Within DFT (LDA), tetragonal (P42/nmc) ZrO2 with Sc on 6.25% of the cation sites and Mo on 3.12% of the cation sites (stress-free, one quasi-random Zr29Sc2MoO64 cell) (remark: not checked against measurements) is found to have a mean high-frequency relative permittivity of 5.66. t-Hf₀.₅Zr₀.₅O₂:Mg (P42/nmc) with 6.25% Mg on the cation sublattice and 3.12% charge-compensating V_O on the O sublattice (epitaxial constraint: polar phase (001), biaxial strain -2%, orientation of lowest energy for this phase, 1 SQS, Hf₁₅Zr₁₅Mg₂O₆₂) was studied in r2SCAN+rVV10 (remark: not checked against measurements; the tetragonal cell is distorted, and is tetragonal only on average), where its mean high-frequency relative permittivity equals 4.79. Within r2SCAN+rVV10, polar orthorhombic ZrO₂ (space group 29) with cation-site Ni at 3.12% and compensating O vacancies on 1.56% of the O sublattice (no applied stress, one SQS realization with cell contents Zr₃₁NiO₆₃) (remark: not checked against measurements) is found to have a mean high-frequency relative permittivity of 5.03. Within r2SCAN+rVV10, polar orthorhombic (Pca21) ZrO2 with Zn on 6.25% of the cation sites and compensating vacancies on 3.12% of the O sites (stress-free, one quasi-random Zr30Zn2O62 cell) (remark: not checked against measurements) is found to have a mean high-frequency relative permittivity of 4.96. Within r2SCAN+rVV10, Pca21-phase HfO₂ doped with 6.25% Y and 3.12% Ti (cation-site basis) and containing 1.56% compensating O vacancies (O-site basis) (no applied stress, one SQS realization with cell contents Hf₂₉Y₂TiO₆₃) (remark: not checked against measurements) is found to have a mean high-frequency relative permittivity of 4.72. lanthanum and fluorine co-doped monoclinic ZrO₂ (P21/c) with cation-site and anion-site dopant fractions of 12.5% and 6.25% respectively (no applied stress, one SQS realization with cell contents Zr₂₈La₄O₆₀F₄) was studied in DFT-r2SCAN (remark: not checked against measurements), where its mean high-frequency relative permittivity equals 4.64. tetragonal (P42/nmc) ZrO2 with Al on 6.25% of the cation sites and compensating vacancies on 1.56% of the O sites (clamped to the polar phase's (001) plane at -1% biaxial strain, in its own lowest orientation, one quasi-random Zr30Al2O63 cell) was studied in DFT (LDA) (remark: not checked against measurements), where its mean high-frequency relative permittivity equals 5.42. Within DFT (LDA), P42/nmc ZrO₂ containing 3.12 cation% Sn and non-compensating O vacancies on 1.56% of the O sublattice (no applied stress, one SQS realization with cell contents Zr₃₁SnO₆₃) (remark: not checked against measurements) is found to have a mean high-frequency relative permittivity of 5.69. Within DFT-r2SCAN, polar orthorhombic (Pca21) ZrO2 with N on 3.12% of the anion sites and F on 3.12% of the anion sites (fully relaxed Zr₃₂O₆₀N₂F₂ supercell) (remark: not checked against measurements) is found to have a mean high-frequency relative permittivity of 5.07. tetragonal (P42/nmc) Hf0.5Zr0.5O2 with Al on 6.25% of the cation sites and compensating vacancies on 1.56% of the O sites (clamped to the polar phase's (111) plane at +1% biaxial strain, in its own lowest orientation, one quasi-random Hf15Zr15Al2O63 cell) was studied in DFT-PBEsol (remark: not checked against measurements; the tetragonal cell is distorted, and is tetragonal only on average), where its mean high-frequency relative permittivity equals 5.21. Al-doped m-Hf₀.₅Zr₀.₅O₂ (P21/c), 12.5 cat% Al, with 3.12% compensating O vacancies (no applied stress, one SQS realization with cell contents Hf₁₄Zr₁₄Al₄O₆₂) was studied in DFT-r2SCAN (remark: not checked against measurements), where its mean high-frequency relative permittivity equals 4.51. Ca-doped m-Hf₀.₅Zr₀.₅O₂ (P21/c), 3.12 cat% Ca, with 1.56% compensating O vacancies (no applied stress, one SQS realization with cell contents Zr₁₆Hf₁₅CaO₆₃) was studied in r2SCAN+rVV10 (remark: not checked against measurements), where its mean high-frequency relative permittivity equals 4.67.